Computed values

Ru3Pt2 [C2/m] / r²SCAN / mean imaginary dielectric constant ε₂ due to interband transitions at wavelengths of 800 to 2500 nm 95